Calculated properties

When Sc6Sb5Te (space group C2/m, no. 12) is calculated with r2SCAN+rVV10, the V_zz(Sb) is -2.33 10²¹ V/m², the field-gradient asymmetry (V_xx − V_yy)/V_zz at the Sb nucleus is 0.17 and the highest ¹²¹Sb NQR frequency is 9.10 MHz.